DFT results

Mg2CdO3(010) surface (Cc), 15.1 Å slab by r2SCAN+D3(BJ)-ATM => E_vac − E_VBM 5.7 eV
Fr4TlBr5(110) surface (I4), 16.0 Å slab by r²SCAN => E_vac − E_VBM 5.1 eV
Zn2WO4(001) surface (C2/c), 8.7 Å slab by WC (remark: doubtful: the cells may differ in a second way, such as a distortion that only some of them made, so their differences needn't come from the stated change) => E_vac − E_VBM 4.9 eV
Li2Ba2ZrS5(010) surface (C2/m), 6.0 Å slab by HSE06 => E_vac − E_VBM 5.0 eV